First-principles data

r2SCAN+rVV10 predicts that the band of the skeletal bend at N bonded to two C and Zr (mixed with the Zr-N stretch of N bonded to two C and Zr; one mode per cell) at the reacting site after the step Hf-O-H* + Zr(NMe2)4 → Hf-O-Zr(NMe2)3* + HNMe2 (earlier: HfCl4 binds at O-H and loses Cl as HCl, then H2O replaces the grafted group's Cl with OH, releasing HCl (three times)) on SiO2(101) (α-cristobalite, 4.9 single silanols/nm²) (cell area 1.6 nm²) (remark: not checked against measurements; the product may have lower forms) has an infrared intensity (per cell, field normal to the surface) of 5.2 km/mol.